ruthenium dioxide in P42/mnm, No. 136, F trapped at a vacancy of O, F next to 3 Ru and 1 O; r2SCAN meta-GGA (remark: run without spin, though r2SCAN would give the crystal moments); shortest F-Ru distance 2.06 Å; shortest F-O distance 2.51 Å; distance of F from the nearest ideal O site (a vacated one) 0.03 Å
Ru in P63/mmc, Al-F pair (Al on Ru's site and F off-centre on a vacant Ru site), 96-site supercell, 1.83 Å apart, on lattice sites 2.71 Å apart, sharing 3 host neighbours, F beside 4 Ru; r2SCAN meta-GGA; shortest F-Ru distance 2.32 Å; displacement of F off the lattice site 1.07 Å